Compound	Case	Theory	Remark	Vibrational frequency of H in the fixed host (lowest of three modes) [cm⁻¹]	Vibrational frequency of H in the fixed host (middle of three modes) [cm⁻¹]	Vibrational frequency of H in the fixed host (highest of three modes) [cm⁻¹]
interstitial H in the Ti(0001) subsurface	H: 1.9 at./nm², strongest-binding site 2.15–4.3 Å deep	rev-vdW-DF2	magnetic, but relaxed without spin	859	865	983